First-principles data

Calculations on a neutral Ti vacancy in TiS2 [P-3m1] (27-atom cell) with GFN1-xTB (tight binding) (remark: doubtful: it relaxed to a cell whose proportions differ from the given one's by over 8%) yield a near-Fermi-level density of states (DOS, window half-width ≈ 0.4 eV) of 0.634 states/eV per atom.
With LAK, we obtain for Nb substituting for Hf (site 2 of 2) in WMoHf2O10 [Cm] (1 out of 4) a near-Fermi-level density of states (DOS, window half-width ≈ 0.4 eV) of 0.054 states/eV per atom.
With PBE, we obtain for PdIrGe [Pm] a near-Fermi-level density of states (DOS, window half-width ≈ 0.4 eV) of 0.592 states/eV per atom.
Calculations on In substituting for Si in Mn2CdSi [P4/mmm] (25% In) with PBE yield a near-Fermi-level density of states (DOS, window half-width ≈ 0.4 eV) of 0.639 states/eV per atom, a spin polarization near EF of -37.88 %, a M_tot per cell of 18.61 μB and a largest local spin magnetic moment μ_spin of 2.305 μB.
With PBE, we obtain for Zn substituting for Al in cubic AlPt3 (1 out of 8) a near-Fermi-level density of states (DOS, window half-width ≈ 0.4 eV) of 0.644 states/eV per atom.
Calculations on a neutral Re antisite on the Hf site in Re2Hf [P63/mmc] (36-atom host supercell) with PBEsol yield a near-Fermi-level density of states (DOS, window half-width ≈ 0.4 eV) of 0.855 states/eV per atom.
Calculations on Nb substituting for Mo in molybdenum mononitride (MoN) [Amm2] (-3% biaxial strain in the (10-10) plane, 1/16 doping) with PBE yield a near-Fermi-level density of states (DOS, window half-width ≈ 0.4 eV) of 0.504 states/eV per atom.
Calculations on In4N3Sb [Pmm2] with LDA (remark: doubtful) yield a near-Fermi-level density of states (DOS, window half-width ≈ 0.4 eV) of 0.158 states/eV per atom.
Calculations on Ni substituting for Ru in LiCrRu2 [Fm-3m] (1 in 16) with r2SCAN yield a near-Fermi-level density of states (DOS, window half-width ≈ 0.4 eV) of 0.671 states/eV per atom.
With PBEsol, we obtain for a free-standing 2D crystal of ReMoS4 a near-Fermi-level density of states (DOS, window half-width ≈ 0.4 eV) of 0.410 states/eV per atom.
Calculations on a neutral Ni vacancy in ThCr2Si2-type Ni2KSe2 [I4/mmm] (25-atom host supercell) with LDA yield a near-Fermi-level density of states (DOS, window half-width ≈ 0.4 eV) of 1.114 states/eV per atom.
Calculations on neutral H in an interstitial position in tetragonal tungsten disilicide (27-atom simulation cell, -2.4% equibiaxial strain parallel to (001)) with revPBE yield a near-Fermi-level density of states (DOS, window half-width ≈ 0.4 eV) of 0.165 states/eV per atom.
With PBE, we obtain for a neutral N interstitial in hcp Mg [P63/mmc] (36-atom cell) a near-Fermi-level density of states (DOS, window half-width ≈ 0.4 eV) of 0.398 states/eV per atom.
With PBEsol, we obtain for a neutral O interstitial in CoNiSi4 [R-3m] (24-atom cell) a near-Fermi-level density of states (DOS, window half-width ≈ 0.4 eV) of 0.180 states/eV per atom.
With PBE, we obtain for Nb substituting for Ti (next to 2 Ge and 8 Si) in ordered TiGe0.5Si1.5 [P2] (x_Nb = 25%) a near-Fermi-level density of states (DOS, window half-width ≈ 0.4 eV) of 0.289 states/eV per atom.
With PBE, we obtain for O substituting for C in Si3C [P3m1] (1 out of 9) a near-Fermi-level density of states (DOS, window half-width ≈ 0.4 eV) of 0.185 states/eV per atom.